DFT results

DD-RSH-CAM gives interstitial Ar in MgAl2O4 spinel [Fd-3m] (remark: the guest may have taken a host atom's site; this charge state isn't settled) a shortest Ar–O bond length, q = +4 of 2.34 Å and a shortest Ar–Mg bond length, q = +3 of 2.48 Å.